Computed values

PBEsol on HSE06 geometries predicts that an O vacancy (charge +2; 2.0 Å into the amorphous HfO2 from the interface; nearest its centre are O at 2.2 Å, O at 2.2 Å and Hf at 2.3 Å) in a stack of a-HfO2/a-InGa3Zn2O8 stack (remark: atoms' shifts narrowly missed their lab check; one small model of the interface) has a defect-induced Hf 4f BE shift in the initial-state approximation (one atom, 3.4 Å from the defect center) of 0.15 eV, a defect-induced O 1s BE shift in the initial-state approximation (one atom, 3.5 Å from the defect center) of 0.49 eV, a defect-induced O 1s BE shift in the initial-state approximation (one atom, 3.7 Å from the defect center) of 0.13 eV, a defect-induced O 1s BE shift in the initial-state approximation (one atom, 3.8 Å from the defect center) of 0.40 eV and a defect-induced Ga 2p BE shift in the initial-state approximation (one atom, 3.9 Å from the defect center) of 0.41 eV.